Formula	Symmetry	Theory	Colour CIELAB (L*)	Colour CIELAB (a*)	Colour CIELAB (b*)	Colour CIELAB (C*)
TaTe3	No. 11	r2SCAN+rVV10	72	0.00	3	3
NiRh4	Immm	r²SCAN	92	0.00	3	3